Computed values

Compound & System & Theory & Remark & Energy of the conduction valley at L relative to the band edge (undoped host) [eV] & Change on doping in the energy of the conduction valley at L relative to the band edge [eV] \\
\hline
crystalline SiGe (F-43m) containing 6.25 Pb_Si impurities per hundred Si sites (1.5×10²¹ cm⁻³) & chemically ordered alloy, periodic neutral impurities, r2SCAN lattice of the undoped host, spin-orbit coupling neglected & LAK on r2SCAN geometries & not checked against measurements & 0.450 & -0.006 \\
Si-doped GaAs (F-43m, 3.4×10²⁰ cm⁻³, 1.56% of Ga sites substituted) & neutral dopants in a periodic supercell, undoped r2SCAN lattice parameters, without SOC & LAK on r2SCAN geometries & not checked against measurements & 0.271 & 0.014 \\